Calculated properties

tetragonal RaAuTeF (space group P4/nmm) by hybrid DFT (HSE06) -> cell volume per atom 26 Å³ per atom
trigonal Zr6C2O (space group P-31m) by DFT (PBEsol) (remark: without LO-TO splitting) -> highest Γ-point phonon frequency 570 cm^-1
NbNi4Ga (space group C2/m), +2% biaxial strain in the (010) plane by DFT (PBEsol) (remark: without LO-TO splitting) -> highest Γ-point phonon frequency 292 cm^-1
monoclinic Ag5Sn (space group C2), (100) plane strained biaxially by -1% by r2SCAN+SOC -> density of states within about 0.2 eV of the Fermi energy 0.274 states/eV per atom
Sc3In2GaN6 (space group P3m1), +1.12% shear strain between [1-100] and [0001] by DFT (r2SCAN) -> ⟨d_NN⟩ 2.072 Å, minimum first-shell distance around In 2.137 Å, longest In bond length in the first coordination shell 2.189 Å
rhombohedral ordered In0.8Al0.2P0.8Sb0.2 (space group R3m) by MGGAC -> electron effective mass m* 0.13 mₑ
tetragonal Ta2V5 (space group I4/mmm) by rMS-RPBEl -> cell volume per atom 15 Å³ per atom
rhombohedral BaPdSi2 (space group R-3m) by DFT (LDA) -> density of states within about 0.2 eV of the Fermi energy 0.373 states/eV per atom, mean Fermi speed 5.460 10⁵ m/s
rhombohedral Ti2CrMo3 (space group R-3m) by hybrid DFT (HSE06) -> density of states within about 0.4 eV of the Fermi energy 0.432 states/eV per atom, Hill shear modulus 78.52 GPa, Young's modulus (Voigt–Reuss–Hill average) 210.3 GPa, highest Γ-point phonon frequency of the simulation cell 376.7 cm^-1, ΔH_mix relative to TiCr2 (Fd-3m) and TiMo2 (Fd-3m) 13.11 meV per atom, VRH Poisson's ratio 0.339
rhombohedral Ga7N2P4As (space group R3m) by HISS -> computed energy band gap 0.0 eV
monoclinic KBr2 (space group C2/m) by PET-OMAD-S (machine-learned potential) -> cell volume per atom 39 Å³ per atom
hexagonal Cu3Ag (space group P-6m2) by EAM (force field) -> cell volume per atom 14 Å³ per atom
tetragonal ScAgCr2O8 (space group I-4m2), external pressure of 7.5 GPa by CHGNet 0.3.0 (machine-learned potential) -> cell volume per atom 12 Å³ per atom
cubic ordered Ge2.5Si0.5N4 (space group F-43m) by DFT (PBEsol) -> static relative permittivity 16
trigonal RbLiSnCl6 (space group P312) by DFT (r2SCAN) -> cell volume per atom 30 Å³ per atom
orthorhombic K2MgH3F (space group Immm), +2% biaxial (001) strain at constant perpendicular cell length by hybrid DFT (HSE06) -> computed energy band gap 4.6 eV
trigonal GaB2P3 (space group P3m1) by PET-MAD-S 1.6 (machine-learned potential) (remark: without LO-TO splitting) -> highest Γ-point phonon frequency 758 cm^-1
tetragonal zircon bismuth orthovanadate (space group I41/amd), (001) plane strained biaxially by +1.5% by mBJ -> computed energy band gap 3.3 eV
orthorhombic Sc6Ir3Ni2Pd (space group Cmmm) by DFT (LDA) -> density of states within about 0.4 eV of the Fermi energy 0.585 states/eV per atom
tetragonal LaAu2Zn2 (space group I4/mmm) by MACE-MPA-0 (machine-learned potential) (remark: without LO-TO splitting) -> highest Γ-point phonon frequency 142 cm^-1
cubic Ba2IrZnO6 (space group Fm-3m) by MACE-MPA-0 (machine-learned potential) (remark: not the ground state) -> lowest Γ-point phonon frequency excluding acoustic modes (imaginary reported as negative) 81.02 cm^-1
tetragonal Ba4Zn (space group I4/m) by BEEF-vdW -> E_form -0.1 eV per atom
tetragonal BaNiZnAs2 (space group I-4m2) by DFT (PBEsol) (remark: without LO-TO splitting) -> highest Γ-point phonon frequency 227 cm^-1
BaBiAsO6 (space group P312), on the lattice of SrBiAsO6 by DD-r2SCANH -> computed minimum direct energy gap 4.459 eV